Simulation summary

optB88-vdW//rev-vdW-DF2 gives the reaction Ru(chd)(CO)* → Ru(chd)* + CO* on Ru(10-15) (chd: 1,3-cyclohexadiene) (remark: the same calculation in rev-vdW-DF2 missed its lab check) an activation barrier relative to the adsorbed reactant of 0.01 eV.
r2SCAN-D4//ωB97X-D3(BJ) gives the gas-phase dissociative ionization e⁻ + WO2F2 → WO2F⁺ + F + 2 e⁻ (remark: not checked against measurements) a thermodynamic energy threshold E_thr at 0 K of 15.91 eV.
transition-state theory on HSE06-D3(BJ)//r2SCAN+rVV10 predicts that the reaction FC6H4NH2 → FC6H4NH2* (which only swaps a proton with the surface) on amorphous HfO2 with 6.7 OH per nm² (1.19 nm² cell, gas at 10 Pa) (remark: r2SCAN+rVV10 missed its lab check on sticking probabilities; a lower path may exist; one patch of a glass that a learned potential made; other bonds change too; the saddle may be that of another motion; the step only swaps a proton, and leaves the molecule whole) has a log k_b (base 10, backward reaction, s⁻¹) at 250 °C of 2.0.
r2SCAN gives an interstitial boron atom in W in Im-3m (most stable site, B next to 6 W) a nearest B–W separation of 1.97 Å and a distance from B to the nearest ideal W lattice site of 1.59 Å.